| crystal | symmetry | functional | direct absorption edge (α = 1 μm⁻¹) [eV] | calculated absorption threshold measured from the band-gap energy [eV] | direct absorption edge (α = 10 μm⁻¹) [eV] | coefficient of direct absorption for 589 nm light [per μm] | ideal PCE at 0.5 μm absorber thickness (direct transitions only) [%] |
|---|---|---|---|---|---|---|---|
| C$_{5}$H$_{6}$ClN$_{3}$O$_{2}$ | P$\bar{1}$, triclinic | r2SCAN+rVV10 shifted to the HSE06 gap | 3.24 | 0.06 | 3.41 | 0.00 | 2.6 |
| YNH$_{3}$Br$_{3}$ | P$\bar{1}$, triclinic | r2SCAN+rVV10 shifted to the HSE06 gap | 5.23 | 0.21 | 5.51 | 0.00 | 0.0 |